DFT results

magnesium monoxide (MgO) (#225), pair made of an oxygen vacancy and a titanium-on-magnesium substitution, charge -1, spin 3/2, about C4v symmetry, nucleus: Mg with 5 O at 2.11 to 2.15 Å, 2.81 Å from the atom with the most spin, mean of 4 alike by DD-PBE0 on HSE06 geometries (remark: the isotropic part lacks core polarization) => ²⁵Mg isotropic hyperfine coupling constant -7.43 MHz, b(²⁵Mg) = (A∥ − a)/2 -0.66 MHz